| Compound | Space group | System | Functional | Remark | Result | lab value |
|---|---|---|---|---|---|---|
| Te₂Br | Pnma | I_Br (site 2 of 2), 1 out of 16 | BEEF-vdW | - | theoretical width of the largest electronic gap close to EF 0.450 eV; theoretical E_gap (HOMO-LUMO) 0.450 eV | undoped Te2Br (phase not stated): band gap = 0.6 eV (single crystal, electrical conductivity vs temperature) |
| Rb₂ScSbTe₄ | P2/m | - | HSE06 hybrid DFT | doubtful | average electron effective mass 0.21 m0 | - |
| MgZrIrAl | F-43m | - | vdW-DF-cx | - | average electron effective mass 1.17 m0 | - |
| CsClF₂ | C2/m | - | TASK | doubtful | mh* (harmonic average over directions) 6.723 m0 | - |
| MgVN₂ | R-3m | - | SCAN+rVV10 | - | total magnetic moment per atom 0.24 μ_B/atom | - |
| TaRuFeAl | F-43m | Fe_Ta⁰, 32 atoms per supercell, pure elements as reference | r²SCAN+rVV10 | - | ΔEf 1.86 eV | - |
| V5RhPt4 | P4/mmm | (110) surface, 3.8 Å film | DFT (PBEsol) | - | mean density of states in a window of roughly ±0.2 eV centred on EF 1.296 states/eV per atom | - |
| BaPd₂Ga | P6₃/mmc | (10-10)-oriented surface, 7.6-Å-thick slab | DFT-LDA | - | theoretical energy gap 0.00 eV | - |
| HfTi₂In | P4/mmm | Zn_In, 1 out of 8 | r2SCAN meta-GGA | - | a-axis length 4.243 Å; lattice constant c 4.204 Å; mean dopant–neighbour distance over the 12 closest atoms 2.947 Å; relative change in volume per atom -1.198 % | - |
| Cs₂GeCl₅Br | I4mm | (100)-oriented surface, 7.3-Å-thick slab | r²SCAN+SOC | doubtful: it includes the strain energy of another functional's geometry | surface energy γ 0.12 J/m2 | - |
| MgCu₂Se₂ | R-3m | (11-20)-oriented surface, 11.7-Å-thick slab | MVS | - | conduction band minimum below the vacuum level 3.72 eV | - |
| hexagonal Na₃P | P6₃/mmc | - | HSE06@PBE | - | theoretical energy gap 1.14 eV | - |
| SrLaNi10 | Pmmm | Ag substituting for Ni (site 3 of 5), 1 in 20 | r2SCAN meta-GGA | - | mean density of states in a window of roughly ±0.4 eV centred on EF 0.904 states/eV per atom; DOS spin polarization near EF -59.31 %; total spin moment per cell 7.879 Bohr magnetons; max. atomic spin moment ms 0.559 Bohr magnetons | - |
| PdPt3Te5Se3 | R3 | - | PBEsol+DMFT | - | largest lasting magnetic moment of any d shell in the paramagnetic regime 0.037 Bohr magnetons; instantaneous d-shell moment (maximum over sites) 0.804 Bohr magnetons; m*/m_band 1.006 | - |
| Sc₄Pd₂AuGa | R-3m | Sn_Ga, 1 out of 4 | r2SCAN meta-GGA | - | energy of substitution 0.10 eV | - |
| monoclinic LaTaO₄ | - | - | WC | doubtful: it includes the strain energy of another functional's geometry | E_form -3.29 eV per atom | - |
| In5Al3P7As | R3m | Si substituting for P (site 6 of 7), 1 in 28 | r2SCAN meta-GGA | doubtful: the moment doesn't fit the electron count, so bands are partly filled on this k-mesh | theoretical width of the largest electronic gap close to EF 0.939 eV; theoretical E_gap (HOMO-LUMO) 0.000 eV | - |
| NbIrCu4 | F-43m | neutral Ir vacancy, 24-atom cell | DFT (PBEsol) | - | mean density of states in a window of roughly ±0.4 eV centred on EF 0.476 states/eV per atom | - |
| IrRh₄ | - | (110) film, film thickness ~8 Å, {210}-oriented with respect to the parent cubic axes | r2SCAN meta-GGA | - | theoretical energy gap 0.00 eV | - |
| TaFeB | P-62m | (10-10)-oriented surface, 5.1-Å-thick slab | PBEsol+DMFT | - | largest lasting magnetic moment of any d shell in the paramagnetic regime 0.879 Bohr magnetons; instantaneous d-shell moment (maximum over sites) 1.968 Bohr magnetons; m*/m_band 1.714 | - |
| ZrTiN | C2/m | (001)-oriented surface, 9.9-Å-thick slab | DFT (PBEsol) | - | mean density of states in a window of roughly ±0.2 eV centred on EF 0.989 states/eV per atom | - |
| B20 PtAl | P2₁3 | Si_Pt, x_Si = 3.12% | r2SCAN meta-GGA | - | a-axis length 4.885 Å; mean dopant–neighbour distance over the 7 closest atoms 2.731 Å; relative change in volume per atom 0.377 % | - |
| Fr₂Ni₃S₄ | Fmmm | (110)-oriented surface, 5.1-Å-thick slab | HSE06 hybrid DFT | - | ionization energy 3.43 eV | - |
| TiV₂Ir | F-43m | - | HSE06 hybrid DFT | - | mean density of states in a window of roughly ±0.2 eV centred on EF 0.658 states/eV per atom; Fermi velocity averaged over the Fermi surface 4.246 10⁵ m/s | - |
| HfCl₂Br₂ | P2/c | - | DFT-LDA | doubtful: it includes the strain energy of another functional's geometry | E_form -1.88 eV per atom | - |
| TiWCo₅RuAl₄ | Pmmm | - | DFT (PBEsol) | - | mean density of states in a window of roughly ±0.4 eV centred on EF 0.585 states/eV per atom; DOS spin polarization near EF 13.93 %; max. atomic spin moment ms 0.636 Bohr magnetons; mixing energy relative to TiWRu₆Al₄ and TiWCo₆Al₄ in the Pmmm structure 22.01 meV atom⁻¹ | - |
| ordered Cs₀.₂₅Li₀.₇₅Ta₀.₇₅Nb₀.₂₅S₃ | R-3 | - | HSE06 hybrid DFT | - | theoretical energy gap 0.54 eV | - |
| Sr₂SiO₄ | Fddd | (010)-oriented surface, 12.7-Å-thick slab | r²SCAN+D3(BJ)-ATM | - | surface energy γ 1.35 J/m2 | - |
| Bi₂Sb₄S₄Te₅ | - | Ge_Bi (next to 2 S and 4 Te) in a sheet, 1 out of 4 | HSE06 hybrid DFT | doubtful | total spin moment per cell 1 Bohr magnetons | - |
| Sc₄CSb₂ | I4/mmm | Vac_Sc⁰ (10-fold site), supercell size: 35 atoms | DFT (PBEsol) | - | mean density of states in a window of roughly ±0.4 eV centred on EF 0.650 states/eV per atom | - |
| KLaIn₂Cl₆ | R3 | - | HSE06 hybrid DFT | - | a-axis length 7.928 Å; lattice constant c 20.07 Å | - |
| TaVP₂O₁₀ | P4mm | - | DFT (PBEsol) | - | bulk modulus B0 103 GPa | - |